{"compound": "C16H12ClNO3", "space_group": "P-1, triclinic", "method": "r²SCAN+rVV10 shifted to the HSE06 gap", "onset of direct absorption at 1 per μm [eV]": 3.48, "computed onset above band gap [eV]": 0.07, "onset of direct absorption at 10 per μm [eV]": 4.28, "direct absorption at 589 nm [per μm]": 0.00, "efficiency of an ideal solar cell 0.5 μm thick by direct absorption [%]": 0.8}
{"compound": "ZrMn3P2", "space_group": "C2/m", "method": "DFT-r2SCAN", "magnetisation [T]": 0.45, "spin polarisation at Fermi level [%]": 27}
{"compound": "Ag2Bi2O2SeS", "space_group": "P4mm", "method": "DFT-r2SCAN", "electron mass (in the ab plane) [m_e]": 0.22, "electron mass (along c) [m_e]": 0.41}
{"compound": "CuFeI4", "space_group": "I-4, tetragonal", "method": "r²SCAN+U+rVV10 shifted to the HSE06 gap", "refractive index at long wavelengths": 2.46, "electronic permittivity": 6.07, "refractive index at 589 nm": 3.52, "birefringence at long wavelengths": 0.108, "birefringence at 589 nm": 1.385, "onset of direct absorption at 1 per μm [eV]": 1.87}
{"compound": "CeHCl5", "space_group": "C2/c, monoclinic", "method": "r²SCAN+rVV10 shifted to the HSE06 gap", "refractive index at long wavelengths": 1.90, "electronic permittivity": 3.62, "refractive index at 589 nm": 2.00, "birefringence at long wavelengths": 0.230, "birefringence at 589 nm": 0.271, "Abbe number": 10}
{"compound": "MnSbTe4", "space_group": "C2/m, monoclinic", "method": "r²SCAN+rVV10", "states at the Fermi level per eV per atom of its element (Mn 3d)": 0.32, "states at the Fermi level per eV per atom of its element (Sb 5s)": 0.16, "states at the Fermi level per eV per atom of its element (Sb 5p)": 0.11, "states at the Fermi level per eV per atom of its element (Te 5s)": 0.014, "states at the Fermi level per eV per atom of its element (Te 5p)": 0.54}
{"compound": "FrNa2PS4", "space_group": "I-42m, tetragonal", "method": "r²SCAN+rVV10", "energy above hull [meV/atom]": 35, "density [g/cm³]": 3.25, "formation energy with spin-orbit coupling [eV/atom]": -1.070}
{"compound": "C11H11CuN3O8", "space_group": "P-1, triclinic", "method": "r²SCAN+rVV10", "computed band gap [eV]": 1.91}